Calculated properties

compound, system, functional, remark, Gibbs energy barrier at 25 °C (largest rise from the reactants or any minimum reached first) [kJ/mol], "log10 of the Eyring rate per bond in s⁻¹ (25 °C, 1 mol/L of etchant)"
"aqueous cleavage of the In-O bond of In(OH)2(H2O)-OSn(OH)3 (a cluster model of an oxide of In, Ga, Zn or Sn, such as IGZO or ITO) by H2O2 (keeping its O-O bond)", "with 3 extra explicit water molecules and 1 M etchant, route where the new group first attaches to the metal", LC-ωPBE-D3(BJ)/SMD//B3LYP-D4, "this method missed its lab check; the metal has fewer neighbors than in many solids, so may react far more easily than its film; the metal may hold too few waters; ωB97M-V's barriers on metals are below measured ones; forms with a further bridge, which can be much lower, were left out", 52.4, 3.6